Mn replacing Ga in β-Ga2O3 (Wyckoff position 4i, 6-fold coordinated by O, average bond length 2.00 Å) was studied in DD-RSH-CAM (remark: this charge state isn't settled), where its nearest-neighbour Mn–O distance, charge state 0 equals 1.89 angstrom, its displacement of Mn from the lattice site in charge state 0 equals 0.02 angstrom, its nearest-neighbour Mn–O distance, charge state -1 equals 2.07 angstrom and its displacement of Mn from the lattice site in charge state -1 equals 0.04 angstrom.

the clean TiC(100) surface with an adsorbed W_3 cluster (best structure from the search, no reaction with the substrate) was studied in RPBE (remark: the same calculation in r2SCAN+rVV10 missed its lab check; rests on an intact structure that is metastable against reacting with the surface), where its energy gain per atom on clustering of isolated adatoms (positive if clustering is favourable) equals 0.65 eV, its adatom detachment energy (one atom, final state an isolated adatom) equals 1.52 eV, its energy per atom relative to the bulk metal equals 2.41 eV and its E_bind per atom, free-atom reference (positive = stable) equals 5.24 eV.

Ge_Ta in a-Ru50Ta50 (sample mean, one value per site) was studied in PBEsol on r2SCAN geometries (remark: not checked against measurements; a learned potential made the glass; only 1 site gave a value; sites were chosen for an easy hop of the host's atom), where its Eb(solute–V_Ta), neighbouring pair, positive for attraction equals 0.46 eV.

Within HSE06 on r2SCAN geometries, an O atom (neighbours Ga at 1.86 Å (which has 3 O), Ga at 1.90 Å (4 O), Ga at 1.92 Å (4 O); 2.14 Å from the defect) at an O vacancy (charge +1; the missing O was bonded to 1 In and 2 Ga; nearest metals Ga at 1.7 Å, In at 1.9 Å, Ga at 2.3 Å, Ga at 3.2 Å and Ga at 3.4 Å) in amorphous In-Ga-O with In:Ga = 1:5 (remark: a learned potential made the glass; this form is never the stable one in HSE06) is found to have a local s spin magnetization inside the PAW sphere of 0.008 electrons and a p-projected spin density integrated over the atomic PAW sphere of 0.054 electrons.

The recoil ejection of F from the surface of initially bare TiN(100), then modified (added F: 22.4 per nm²) (kick along the outward normal to the F atom, which has 1 F-Ti bond to the surface and is outermost, 0.71 nm² cell at 0 K, one trajectory after a recoil of 5.929 eV) was studied in r2SCAN molecular dynamics, where its magnetisation integrated within the F's atomic spheres at t = 7.34 fs equals 0.00 μ_B, its magnetisation integrated within the F's atomic spheres at t = 16.66 fs equals 0.00 μ_B, its magnetisation integrated within the F's atomic spheres at t = 29.38 fs equals 0.33 μ_B, its magnetisation integrated within the F's atomic spheres at t = 42.86 fs equals 0.51 μ_B and its magnetisation integrated within the F's atomic spheres at t = 59.7 fs equals 0.58 μ_B.

the gas-phase reaction HfI4 + SiH(OSiH3)3 → HfHI3 + SiI(OSiH3)3 (second reactant: a molecular model of a hydride; surface modeled: silica) was studied in ωB97X-D3(BJ), where its length of the new hafnium–hydrogen bond in the first reaction product equals 1.82 angstrom, its Mayer bond order of the new Hf-H bond in the first product equals 0.99, its Hirshfeld charge of Hf in the first product equals 0.46 e, its r(Si–I) for the bond formed in the second product equals 2.43 angstrom, its MBO of the newly formed Si–I bond in product 2 equals 1.07 and its Hirshfeld charge of the reaction-site Si atom in the second product equals 0.53 e.

Within HSE, gallium atom replacing sulfur in a free-standing 2H-WS2 monolayer (remark: not checked against measurements) is found to have an E_f (q = 0) vs. solid Ga and α-S of 3.70 eV.

the reaction Hf(NH2)I2* → Hf(NH2)I* + I* on Hf/N-terminated HfN(100) was studied in harmonic transition-state theory on r2SCAN+rVV10//rev-vdW-DF2 (remark: the same calculation in rev-vdW-DF2 missed its lab check on barriers), where its base-10 logarithm of the forward reaction rate constant in s⁻¹ at 200 °C equals 11.2, its base-10 logarithm of the forward reaction rate constant in s⁻¹ at 300 °C equals 11.4 and its base-10 logarithm of the forward reaction rate constant in s⁻¹ at 400 °C equals 11.5.

interstitial H near the interface of amorphous SiO2 on amorphous InGaZnO4 (model 2) (0.4 Å into the amorphous SiO2 from interface 2, bonded to 1 O at charge +1, bonded to 1 Zn at charge -1) was studied in HSE (remark: one site in one model; a metastable level; the H stays a proton, with its electrons on the stack's own atoms; its depth differs with its charge; this method missed its lab check), where its Et − Ev (0/-1), a-InGaZnO4 equals 2.14 eV, its trap level (0/-1) below EC of a-InGaZnO4 equals 0.48 eV, its Et − Ev (0/-1), a-SiO2 equals 2.89 eV and its trap level (0/-1) below EC of a-SiO2 equals 4.58 eV.

A N–B defect pair (N_i–B_Ga) in GaN (charge 0, spin 1/2, about Cs symmetry, nucleus: N with 1 N at 1.35 Å, 1 B at 1.50 Å and 1 Ga at 2.17 Å, part of the defect and with the most spin) was studied in HSE, where its isotropic ¹⁴N hfcc equals 26.9 MHz, its ¹⁴N anisotropic hyperfine constant b (A∥ = a + 2b) equals 33.1 MHz, its ¹⁴N quadrupole coupling constant e²qQ/h equals -4.53 MHz, its electric field gradient asymmetry parameter equals 0.27, its integrated spin magnetization in the atom's Voronoi volume equals 0.616 electrons and its integrated s spin density inside the atomic PAW sphere equals 0.017 electrons.

the elementary step SiH3SiH2SiH2(ad) → SiH3SiH2(ad) + SiH2(ad) on TiSi(210) terminated by Si atoms (axis order b < c < a) was studied in harmonic transition-state theory on RPBE//rev-vdW-DF2 (remark: an adsorbate has partly split), where its base-10 logarithm of the forward reaction rate constant in s⁻¹ at 200 °C equals 5.4, its base-10 logarithm of the forward reaction rate constant in s⁻¹ at 300 °C equals 6.9 and its base-10 logarithm of the forward reaction rate constant in s⁻¹ at 400 °C equals 7.9.

PdAsSe [P213] (r2SCAN structure) was studied in HSE06 + Boltzmann transport with a constant relaxation time (remark: the same calculation in r2SCAN missed its lab check on Hall coefficients for a constant mean free path; the mean Hall coefficient's sign depends on the scattering that is assumed), where its ordinary Hall coefficient R0 in the weak-field limit at 295 K (negative for electron-like carriers) equals -2.98 ×10⁻¹⁰ m³/C.

Ni2Ge [P63/mmc] (r2SCAN structure) was studied in GGA-PBEsol (remark: the lattice has imaginary phonons at 295 K in one or more functionals), where its a-axis ρ₀λ figure of merit in the constant-mean-free-path approximation equals 7.38 ×10⁻¹⁶ Ω m², its c-axis ρ₀λ figure of merit in the constant-mean-free-path approximation equals 11.4 ×10⁻¹⁶ Ω m² and its ρλ product (constant mean free path, from the direction-averaged conductivity) equals 8.35 ×10⁻¹⁶ Ω m².

Within LAK on r2SCAN geometries, an O atom (neighbours Ga at 1.91 Å (which has 4 O), Zn at 2.00 Å (3 O), In at 2.13 Å (5 O); 2.35 Å from the defect) at an O vacancy holding one H (charge -1; as H on metal; the missing O was bonded to 1 In, 1 Ga and 2 Zn; nearest metals Zn at 1.6 Å, In at 2.0 Å, In at 2.2 Å, Zn at 2.3 Å and Ga at 3.0 Å) in amorphous In-Ga-Zn oxide (In:Ga:Zn = 4:2:3) (remark: such values missed their lab check; a learned potential made the glass; it may ionize in a larger cell; metals trap two of the electrons, and in HSE06 such forms are almost never as stable as charge +1) is found to have a NQCC C_Q for ¹⁷O of 4.62 MHz and a quadrupolar asymmetry parameter ηQ of 0.66.

Within DD-PBE0 + transition-state theory with r2SCAN prefactors, O-site vacancy in amorphous quaternary In–Ga–Zn–O, In:Ga:Zn = 1:2:1 (171-atom cell, configuration 7) (remark: a learned potential made the glass; not checked against measurements) is found to have a log10 of the defect diffusion coefficient in cm²/s for charge state +2 at 100 °C of -26.3, a log10 of the defect diffusion coefficient in cm²/s for charge state +2 at 200 °C of -21.0, a log10 of the defect diffusion coefficient in cm²/s for charge state +2 at 300 °C of -17.6 and a log10 of the defect diffusion coefficient in cm²/s for charge state +2 at 400 °C of -15.2.

the prereaction adduct in the vapor-phase silylation CuCl + SiH2Cl2 → Cu(SiHCl2) + HCl (total electron spin 0) was studied in r2SCAN-D4//ωB97X-D3(BJ) (remark: not checked against measurements), where its H_rel (298 K, separated reactants as zero) equals -107.9 kJ mol⁻¹.